Computed values

ωB97X-D3(BJ) gives gaseous WH2Cl3⁻ (triplet, anion of: trichlorodihydridotungsten) a smallest ∠(Cl–W–H) of 85 °, a largest angle subtended at W by Cl and H of 168 ° and a H–W–H valence angle of 76 °.